Calculated properties

DFT-PBEsol predicts that YPt2Al intermetallic (R-3m, rhombohedral) has a volume of 18.6 Å³/atom.